DFT results

ωB97X-D3(BJ) run on gaseous Ge(SiH3)4⁻, doublet, anion of: tetrakis(silyl)germane finished: shortest Ge-Si distance (center to ligand) = 2.370 Å, longest Ge-Si distance (center to ligand) = 2.515 Å, smallest Si-Ge-Si angle = 95 degrees, largest Si-Ge-Si angle = 158 degrees
RPBE//rev-vdW-DF2 run on the reaction Al(CH3CH(CH2)CH3)* → Al* + CH3CH(CH2)CH3* on Al-terminated Al3Ti(110) finished: activation barrier from the adsorbed reactant = 1.24 eV
HISS run on interstitial H near the interface of Si3N4 on the polar faces of Al0.25Ga0.75N, 1.2 Å into the Al0.25Ga0.75N from interface 1, the metal face, (0001), of Al0.25Ga0.75N against Si3N4, bonded to 1 N at charge +1, bonded to 2 Al + 1 Ga at charge -1 (remark: one site in one model; shallow levels aren't counted; its depth differs with its charge) finished: stable charge with the Fermi level at the VBM of Al0.25Ga0.75N = 1 e, stable charge with the Fermi level at the CBM of Al0.25Ga0.75N = -1 e
optB88-vdW//rev-vdW-DF2 run on Cl* on Si-terminated NiSi2(111) (* = surface-bound atom) (remark: the same calculation in rev-vdW-DF2 missed its lab check) finished: adsorption energy (negative if bound) = -3.57 eV, formation energy (against HCl(g) and H2(g)) = -1.36 eV
collision-limit rate theory on r2SCAN-D4//ωB97X-D3(BJ) run on TaCl5 + BH3 → TaHCl4 + BH2Cl (gas-phase ligand exchange) (remark: not checked against measurements; no saddle was found, and the real rate may be far lower) finished: log10 of an upper bound on the rate constant in cm³ molecule⁻¹ s⁻¹ (100 °C, high-pressure limit) = -11.5, log10 of an upper bound on the rate constant in cm³ molecule⁻¹ s⁻¹ (200 °C, high-pressure limit) = -10.7, log10 of an upper bound on the rate constant in cm³ molecule⁻¹ s⁻¹ (300 °C, high-pressure limit) = -10.2, log10 of an upper bound on the rate constant in cm³ molecule⁻¹ s⁻¹ (400 °C, high-pressure limit) = -9.8
r2SCAN+rVV10 run on h-BN-like GaN with 16.7% Y substitution on the cation sublattice, layers constrained to be planar, clamped to the wurtzite phase's (0001) plane at -2% biaxial strain, one quasi-random Ga40Y8N48 cell (remark: not checked against measurements) finished: lattice constant a = 3.219 Å, lattice constant c = 5.651 Å
r2SCAN+rVV10 run on superlattice built from repeated rutile TiO2/HfO2 (001) bilayers, 3 and 1 cation planes in turn, stress-free, space group Imma (remark: not checked against measurements) finished: effective coordination number of Hf = 6, largest displacement of Hf from its ideal site = 0.00 Å, largest displacement of O from its ideal site = 0.09 Å
CCSD(T)//ωB97X-D3(BJ) run on the gas-phase dissociative electron attachment e⁻ + SnFBr2 → SnBr2 + F⁻ (remark: not checked against measurements) finished: thermochemical threshold energy at 0 K = -0.37 eV
RPBE on rescaled r2SCAN geometries run on Al3Sc (scandium trialuminide) (Pm-3m, No. 221), self-supporting film (orientation (111), thickness 1.18 nm), 5 atomic layers, with 3.5 N atoms/nm² adsorbed in an ordered layer on the top face (remark: not checked against measurements) finished: adsorption energy per N atom (against ½ N2, negative if bound, without zero-point energy) = -0.93 eV
ωB97M(2) with measured sublimation enthalpies and rev-vdW-DF2's formation energy of the solid run on deposition reaction TiBr4 + 2 SiCl4 + 6 H2 → TiSi2 + 4 HBr + 8 HCl (solid TiSi2, all other species gaseous) (remark: the same calculation in ωB97M-V missed its lab check) finished: reaction enthalpy at 298 K = 8.59 eV
PBE0-D3(BJ)//ωB97X-D3(BJ) run on the gas-phase dissociative electron attachment e⁻ + SiMe(vinyl) → Si(vinyl) + CH3⁻ (remark: not checked against measurements) finished: thermochemical threshold energy at 0 K = 3.11 eV
HSE06 ΔSCF run on HfO2/GaAs(001) stack (Ga-terminated substrate), mean line of the regular Hf atoms inside the amorphous HfO2 in a stack (remark: one small model of the interface) finished: difference of the Hf 4f binding energy from that of gaseous HfF4 (the solid's counted from the valence band maximum of GaAs, and the gas's from the vacuum level) = -9.43 eV
r2SCAN-D4//ωB97X-D3(BJ) run on H atom elimination from CHF2CHF upon gas-phase electron capture to leave the C2HF3⁻ anion, parent molecule: 1,2,2-trifluoroethyl radical (remark: not checked against measurements) finished: thermochemical threshold energy at 0 K = 2.42 eV
PBEsol run on ScSi (scandium monosilicide) (Cmcm, No. 63), randomly distributed Sc vacancies, 6.2 per 100 lattice sites, or 12% of the Sc sites finished: shortest distance from Sc to the nearest Sc = 3.23 Å, shortest distance from Sc to the nearest Si = 2.61 Å, shortest distance from Si to the nearest Si = 2.32 Å
ωB97X-D3(BJ) run on gaseous Zr(OMe)4(CO)⁻, doublet, anion of: carbonyltetramethoxozirconium finished: largest O-Zr-O angle = 161 degrees
RPBE on rescaled r2SCAN geometries run on added chlorine atom in amorphous Ta2N, in one cell, at the most stable site, with nearby atoms Ta 2.40, Ta 2.63, Ta 2.81, Ta 2.83, Ta 2.87, Ta 2.89 Å away, without zero-point energy (remark: not checked against measurements; a most stable site has a host atom moved to another place, and a lower one may have been missed; a learned potential made the glass) finished: solution energy at the most stable site (per atom, from Cl2 gas) = -0.07 eV